Computed values

r2SCAN+rVV10 on rescaled r2SCAN geometries gives interstitial C in WN (Pm-3m) (under 1 bar each of CH4 and H2, if no compound forms) (remark: not checked against measurements; beyond the dilute limit, so only a formal value) a base-10 logarithm of the solid solubility of carbon at 800 °C in atoms per matrix atom of -0.1.